Simulation summary

| Formula | Case | Functional | Remark | Result |
|---|---|---|---|---|
| SiO₂ (amorphous, OH surface density 4.1/nm²) | etch step (*O)2Si(OH)2 + H2O(g) → (*O)Si(OH)3 + *OH (H2O breaking the Si-O back bond; once the site has reacted with 1 H2O), Si site with initial Si-O bond lengths of 1.62, 1.63, 1.63 and 1.64 Å, cleavage of the 1.63 Å bond, 1.45 nm² surface cell | transition-state theory on rev-vdW-DF2//r²SCAN+rVV10 | r2SCAN+rVV10 missed its lab check on barriers; a higher saddle may lie on the way; one patch of a glass that a learned potential made; one site of one small amorphous model; the surface is metastable, as it has a lower form | common logarithm of the rate in s⁻¹ per empty site for crossing the barrier from the gas at 1 Torr and 250 °C -7.5; common logarithm of the rate in s⁻¹ per empty site for crossing the barrier from the gas at 1 Torr and 600 °C -3.7; common logarithm of the rate coefficient in s⁻¹ for crossing the barrier from the adsorbed state at 25 °C -14.9; common logarithm of the rate coefficient in s⁻¹ for crossing the barrier from the adsorbed state at 250 °C -3.2; common logarithm of the rate coefficient in s⁻¹ for crossing the barrier from the adsorbed state at 600 °C 3.0 |
| an isolated pair of neutral O and Nb atoms | lowest electronic state found, classical scattering by the repulsive part of the potential, by centre-of-mass energy | scalar-relativistic ωB97M-V | not checked against measurements | momentum-transfer cross section at 100 eV 2.50 Å²; momentum-transfer cross section at 300 eV 1.58 Å²; momentum-transfer cross section at 1000 eV 0.792 Å²; momentum-transfer cross section at 3000 eV 0.355 Å² |
| interstitial H in amorphous In-Ga-Zn oxide (In:Ga:Zn = 1:4:1) | mean over sites, Fermi level at the conduction band minimum, against ½H2 | HSE06 | a learned potential made the glass; not checked against measurements | ΔE_f (charge +1) -0.29 eV; DFE in charge state -1 (hydride only in charge state -1) 0.85 eV |
| AlMe2Cl/Si(100)-(2×1):Cl with one Cl on each dimer atom | adsorbed as the whole molecule, 0.85 per square nanometre | rev-vdW-DF2//r²SCAN+rVV10 | not checked against measurements; counts from the monomer, though the vapour can be largely dimers; at best metastable, as a reacted form is lower in r2SCAN+rVV10 | binding energy to the surface (negative if bound) -0.36 eV |
| wurtzite CoO(0001) with 5.7 bridging OH per nm² (a model of native cobalt oxide) | reaction O-H* + Hf(NMe2)4 → O-Hf(NMe2)3* + HNMe2 (Hf(NMe2)4 = tetrakis(dimethylamido)hafnium) at a full inhibitor layer of acetylacetone (enol) (bound by Hacac + OH* → C5H7O2* + H2O; 2.8 per nm²), A = 1.40 nm², P = 10 Pa | transition-state theory on HSE06-D3(BJ)//r²SCAN+rVV10 | not checked against measurements; from a constrained structure, not a true saddle; the true top may be higher; with estimated vibrations | Arrhenius activation energy of the reaction from the adsorbed state at 250 °C 1.75 eV; log10[k(250 °C)/s⁻¹] for the adsorbed precursor state reacting -6.9; log10 of the backward rate constant (s⁻¹) at 250 °C 7.8; lg of the reactive collision probability at the surface at 250 °C -20.4 |
| gas-phase electron-impact dissociative ionization e + GeO(OH) → Ge(OH)⁺ + O + 2e | - | ωB97M-V//ωB97X-D3(BJ) | not checked against measurements | thermochemical threshold at 0 K 10.80 eV |
| amorphous InGaZnO4 (cooled at 3 K/ps) | O atom (bonded to 2 In, 1 Ga and 1 Zn; 3.83 Å from the defect) at interstitial H (charge +1; as a hydroxyl; nearest metals In at 2.6 Å, Zn at 2.6 Å, In at 2.6 Å, Ga at 2.7 Å and Zn at 2.9 Å) | r2SCAN | such values missed their lab check; a learned potential made the glass; includes a lasting rearrangement of the glass | electric quadrupole coupling constant C_Q of the O-17 nucleus -2.42 MHz; EFG asymmetry parameter η 0.76 |
| MoO₂Cl₂ adsorption on AlN(0001) covered by NH₂ on 0.75 and NH₃ on 0.25 of the top Al atoms | adsorbed as the whole molecule, 1.00 per square nanometre | r²SCAN+rVV10 | the slab has an unscreened polarization field | adsorption-induced deformation energy of the surface 0.69 eV; adsorbate contribution to the deformation energy 0.94 eV; interaction energy (E_int) of the distorted fragments, adsorbate and surface -2.26 eV; nonlocal correlation contribution to the adsorption energy (dispersion) -0.37 eV; change in zero-point energy upon adsorption 0.02 eV; ω_max of the adsorbate (harmonic) 998 cm^-1 |
| clean (110) surface of molybdenum in comparison with amorphous TiO₂ bearing 4.1 OH per square nanometer | initial uptake of MoCl5 after the inhibitor butylphosphonic acid (100 Pa; a full layer wherever it stays), at 10 Pa precursor | transition-state theory on r²SCAN+rVV10 (no better than guessing on published processes) | this method missed its lab check on sticking probabilities; first steps on ideal surfaces, not a film's selectivity; one patch of a glass that a learned potential made; the limits are for a further step that takes 1 s or no time; this approach missed its lab check on selectivity | lower bound on the base-10 logarithm of the uptake rate on Mo(110) relative to TiO₂ at 250 °C -32.0; upper bound for the uptake rate on Mo(110) relative to that on TiO₂, as log10, at 250 °C 5.6 |
| first intermediate of Si-N bond cleavage by H₂F₃⁻ in the silicon nitride cluster model SiF₃-N(SiH₃)₂ in aqueous solution | 3 further explicit waters, etchant at 1 mol/L, associative path; at this point: adduct | B3LYP-D4/C-PCM | - | internuclear distance of the scissile Si–N bond to the leaving group 1.731 Å |
| hydroxylated (-111) face of monoclinic-phase HfO₂ bearing 2.3 terminal and 2.3 bridging OH groups per square nanometer | N atom (bonded to 2 C and Si, and to Hf of the surface) of intact adsorbed SiH(NMe2)3, 0.76 nm⁻² coverage | r²SCAN ΔSCF on r²SCAN+rVV10 geometries | not checked against measurements | N 1s core-level shift relative to N bonded to 2 C and Si in gas-phase SiH(NMe2)3 0.32 eV; N 1s XPS binding energy shift due to initial-state effects, relative to N attached to 2 C and Si in 3DMAS vapor 1.71 eV; final-state (screening) part of the N 1s shift (relative to N bonded to 2 C and Si in gaseous SiH(NMe2)3) -1.39 eV |
| corundum (alumina) | Zn on the Al site, charge +1, spin 1, about C3 symmetry, nucleus: Al with 6 O at 1.84 to 1.98 Å, 1.9 Å from the atom with the most spin, mean of 3 alike | HSE06 | - | ∫(ρ↑ − ρ↓) dV over the atom's Voronoi cell -0.002 electrons; spin-up minus spin-down s occupation in the atom's PAW sphere -0.001 electrons; integrated p spin density inside the atomic PAW sphere -0.001 electrons |
| Ce-doped Pca21 HfO₂, 6.25% of cation sites, with (010)-layered dopants occupying adjacent cation planes in sequence | Hf₃₀Ce₂O₆₄ cell at its equilibrium lattice parameters | PBEsol | not checked against measurements | bulk modulus K (VRH) 216 GPa; arithmetic mean of the Voigt and Reuss shear moduli 108 GPa |
| H₂S adsorbed on clean cubic TaN(100) (distorted) | adsorbed as the whole molecule, 0.65 per square nanometre | vdW-DF2 | the same calculation in r2SCAN+rVV10 missed its lab check; the thin slab distorts; the surface is metastable, as it has a lower form; at best metastable, as a reacted form is lower in r2SCAN+rVV10 | binding energy to the surface (negative if bound) -0.61 eV |
| Hf₂Si₂O₅N₂ in the amorphous state | reaction Si-N + H2O → Si-OH + H-N of one molecule with one Si-N bond, at one 1.69 Å bond picked as typical, with the attacked Si bonded to 3 O and 1 N, and the leaving N to 2 Si and 1 Hf at angles of 121° and 139° to the bond | transition-state theory on r²SCAN+rVV10 | not checked against measurements; a learned potential made the glass; other bonds change too; may be several orders of magnitude too high; the search is unsure in glasses with a metal; the attacked bond doesn't fully break; no tunnelling or back reaction | common logarithm of the rate per bond in s⁻¹ at sorption equilibrium with 1 bar of gas at 25 °C -28.6 |
| bimolecular gas-phase insertion step SiH₂ + SiBr₄ → SiH₂BrSiBr₃ | - | ωB97X-D3(BJ) | - | 298 K reaction entropy at 1 bar -138.0 J/(mol K); ΣZPE(products) − ΣZPE(reactants) 16.4 kJ mol⁻¹ |
| gas-phase dissociative electron attachment e⁻ + C2H3F → CH2=CF + H⁻ | parent molecule: fluoroethylene | ωB97M-V//ωB97X-D3(BJ) | not checked against measurements | thermochemical threshold at 0 K 4.04 eV |
| [Ti(C₅H₇O₂)(OH)(H₂O)₃]2+ in water | octahedral, singlet, ligand bound by 2 carbonyl O; ligand, in any protonation state: acetylacetonate | ωB97M-V/SMD//B3LYP-D4 with 12 explicit outer waters | - | total IAO charge of the explicit outer hydration shell 0.64 e |
| an isolated pair of neutral Sc and Hg atoms | lowest electronic state found, spin-unrestricted | scalar-relativistic MP2 | unlike r2SCAN's | net number of unpaired electrons at 2.2 Å 1; net number of unpaired electrons at 2.4 Å 1; net number of unpaired electrons at 2.6 Å 1 |
| wurtzite Al₀.₇₅Sc₀.₂₅N doped with 16.7% Ga on the cation sites | zero external stress, single Al₂₈Sc₁₂Ga₈N₄₈ SQS cell, concerted ferroelectric switching via layered hexagonal geometry | r²SCAN+rVV10 | not checked against measurements | energy barrier for polarization reversal 166.2 meV per formula unit; energy of the switched state relative to the initial state, with the dopant sites unchanged 4.8 meV per formula unit |
| Mg_i in amorphous LaAlO₃ | charge state 0, averaged over the lowest-energy site in each cell | r2SCAN | a learned potential made the glass; charge or spin leaves the guest in some cells | Q_B(Mg) 1.40 e; spin moment of the whole cell (N↑ − N↓) 0 μ_B |
| the gas-phase dissociation GeH2Et⁻ → GeHEt⁻ + H | - | ωB97M-V//ωB97X-D3(BJ) | not checked against measurements | dissociation energy (T = 0 K) 3.03 eV |
| gas-phase reaction ScCl2(NMe2) → ScCl2 + NMe2 | - | r²SCAN-D4//PBE0-D3(BJ) | not checked against measurements | bond-breaking enthalpy at 298 K 361.0 kJ mol⁻¹ |
| gaseous PbI3 | name: lead triiodide | ωB97X-D3(BJ) | - | vibrational wavenumber in the harmonic approximation (mode 1 out of 6, lowest first) 40 cm^-1; vibrational wavenumber in the harmonic approximation (mode 2 out of 6, lowest first) 41 cm^-1; vibrational wavenumber in the harmonic approximation (mode 3 out of 6, lowest first) 51 cm^-1; vibrational wavenumber in the harmonic approximation (mode 4 out of 6, lowest first) 161 cm^-1; vibrational wavenumber in the harmonic approximation (mode 5 out of 6, lowest first) 189 cm^-1; vibrational wavenumber in the harmonic approximation (mode 6 out of 6, lowest first) 190 cm^-1 |